Simulation summary

Task: estimate the RPBE//rev-vdW-DF2 result for the reaction Ir(EtCp)(CO)2* → Ir(CO)2* + (EtCp)* on Ir(111) precovered with 5.6 CO per nm² (1.61 nm² cell) (remark: any barrier to entering the layer is left out).
Answer: TS energy vs. gas-phase reactant 1.00 eV

Q: What does rev-vdW-DF2 give for CH3OH* → CH3* + OH* on the Ru(10-15) surface with 1.8 (EtCp) nm⁻² preadsorbed (1.69 nm² cell) (remark: this method missed its lab check on clean surfaces' barriers; any barrier to entering the layer is left out; only an estimate, as no saddle converged)?
A: The TS energy vs. gas-phase reactant is -0.26 eV.